When ZrPdPtSi2 [I-4m2] is calculated with GAM (remark: doubtful: it includes the strain energy of another functional's geometry), the energy of mixing from ZrPt2Si2 and ZrPd2Si2 in the I4/mmm structure is -15.27 meV/atom.